r2SCAN ΔSCF on r2SCAN+rVV10 geometries gives a C atom (in a molecule with no bond to the surface; bonded to N and 2 C) of intact adsorbed aniline on NH2/NH-terminated a-Si3N4 (4.3 NH2 nm⁻², 4.3 NH nm⁻²) (coverage 0.86 per nm²) (remark: its lab check passed, but had no case like this; one small patch, and a learned potential made the glass; the surface is metastable, as it has a lower form) a C 1s BE (vs. E_vac of the adsorbate-free surface, one-point calibration to experiment) of 289.89 eV.